DFT results

Formula	Symmetry	System	Theory	Specific surface energy [J/m^2]
(10-11) YAgSSe surface	R-3m	d_slab = 11.2 Å	r2SCAN	0.81